Calculated properties

TiAs (P63/mmc) | DFT-r2SCAN | ε<sub>misfit</sub> on 4H-SiC(0001) (best match with symmetry retained) 2.4 % | area of the smallest cell lattice-matched to 4H-SiC(0001) to within 2% 107 Å² | epitaxial strain on 4H-SiC(0001) at the optimal symmetry-conserving simple lattice match 15.5 % | misfit strain for the best simple match to 4H-SiC(0001) 15.5 %
Na2Cd3F8 (R-3m) | DFT-r2SCAN | ε<sub>misfit</sub> on 4H-SiC(0001) (best match with symmetry retained) 7.8 % | area of the smallest cell lattice-matched to 4H-SiC(0001) to within 2% 156 Å² | epitaxial strain on 4H-SiC(0001) at the optimal symmetry-conserving simple lattice match 7.8 % | misfit strain for the best simple match to 4H-SiC(0001) 7.8 %
Ba<sub>3</sub>Sb<sub>2</sub>O<sub>8</sub> (No. 166) | DFT-r2SCAN | ε<sub>misfit</sub> on 4H-SiC(0001) (best match with symmetry retained) 1.4 % | area of the smallest cell lattice-matched to 4H-SiC(0001) to within 2% 33 Å² | epitaxial strain on 4H-SiC(0001) at the optimal symmetry-conserving simple lattice match 1.4 % | misfit strain for the best simple match to 4H-SiC(0001) 1.4 %
AlSc<sub>3</sub>O<sub>6</sub> (No. 146) | DFT-r2SCAN | ε<sub>misfit</sub> on 4H-SiC(0001) (best match with symmetry retained) 2.6 % | area of the smallest cell lattice-matched to 4H-SiC(0001) to within 2% 197 Å² | epitaxial strain on 4H-SiC(0001) at the optimal symmetry-conserving simple lattice match 2.6 % | misfit strain for the best simple match to 4H-SiC(0001) 2.6 %